fcc titanium by DFT (PBE) -> D(E) averaged from about 0.2 eV below to about 0.2 eV above EF 1.724 states/eV per atom, ΔE vs. BCC -52.07 meV per atom
GeSe (germanium selenide) (F-43m, No. 216) by r2SCAN meta-GGA -> D(E) averaged from about 0.2 eV below to about 0.2 eV above EF 0.137 states/eV per atom
AuCu3-type LaPd3 by DFT-LDA -> D(E) averaged from about 0.2 eV below to about 0.2 eV above EF 0.229 states/eV per atom, Fermi-surface average of vF 7.683 10⁵ m/s, arithmetic mean of the Voigt and Reuss shear moduli 58.02 GPa, polycrystalline Young's modulus (Hill) 153.6 GPa, elastic stiffness constant C11 214.1 GPa, elastic stiffness constant C12 111.1 GPa
AgCu5Sn2 (Pmm2, No. 25), ε_biax = -0.8% in the (001) plane by DFT-LDA -> D(E) averaged from about 0.2 eV below to about 0.2 eV above EF 0.258 states/eV per atom
N5Nb4Ta (P-6m2, No. 187), under uniaxial strain of +2% in the [11-20] direction by DFT (PBEsol) -> D(E) averaged from about 0.2 eV below to about 0.2 eV above EF 0.097 states/eV per atom, energy relative to the unstrained structure 6.408 meV per atom, uniaxial stress σ (positive in tension) 9.890 GPa
AgF6TiTl2 (Fm-3m, No. 225) by DFT (PBEsol) -> D(E) averaged from about 0.2 eV below to about 0.2 eV above EF 0.745 states/eV per atom, arithmetic mean of the Voigt and Reuss shear moduli 4.26 GPa, polycrystalline Young's modulus (Hill) 12.28 GPa, elastic stiffness constant C11 55.30 GPa, elastic stiffness constant C12 26.40 GPa, elastic stiffness constant C44 1.26 GPa
LuAuGe (P63mc) by PBE+SOC (remark: doubtful) -> D(E) averaged from about 0.2 eV below to about 0.2 eV above EF 0.146 states/eV per atom
TaMoS4 (P-6m2), +2.25% shear strain between [1-100] and [11-20] by PBE+D3(BJ) -> D(E) averaged from about 0.2 eV below to about 0.2 eV above EF 0.385 states/eV per atom, energy relative to the unstrained structure 2.296 meV per atom, shear stress 1.732 GPa
Fe2NiPt (Pmmm, No. 47), under uniaxial strain of +2.4% in the [010] direction by DFT (PBEsol) -> D(E) averaged from about 0.2 eV below to about 0.2 eV above EF 0.644 states/eV per atom, Fermi-surface average of vF 4.101 10⁵ m/s, spin polarization near the Fermi level -39.51 %, maximum local spin moment 2.684 μ_B, energy relative to the unstrained structure 4.365 meV per atom, uniaxial stress σ (positive in tension) 4.947 GPa
SnZnSe2 (P4mm) by vdW-DF-cx -> D(E) averaged from about 0.2 eV below to about 0.2 eV above EF 0.266 states/eV per atom, Fermi-surface average of vF 4.483 10⁵ m/s
NbSi4TaV2 (Pmmm, No. 47), P = 4 GPa by rSCAN -> D(E) averaged from about 0.2 eV below to about 0.2 eV above EF 0.589 states/eV per atom
ZnAl (Cm), +1% biaxial strain in the (001) plane by DFT (PBEsol) -> D(E) averaged from about 0.2 eV below to about 0.2 eV above EF 0.307 states/eV per atom
AlCaLiP2 (Pmmm, No. 47), ε_biax = -0.75% in the (001) plane by DFT (PBE) -> D(E) averaged from about 0.2 eV below to about 0.2 eV above EF 0.511 states/eV per atom, mean biaxial stress (tension positive) 0.152 GPa
NiAgSi4 (P4/mmm), -2% biaxial strain in the (001) plane by DFT (PBE) -> D(E) averaged from about 0.2 eV below to about 0.2 eV above EF 0.382 states/eV per atom
zinc-blende niobium nitride by DFT (PBEsol) -> D(E) averaged from about 0.2 eV below to about 0.2 eV above EF 0.699 states/eV per atom, Fermi-surface average of vF 3.663 10⁵ m/s
NiAl2 (Immm) by RPBE -> D(E) averaged from about 0.2 eV below to about 0.2 eV above EF 0.274 states/eV per atom, Fermi-surface average of vF 7.753 10⁵ m/s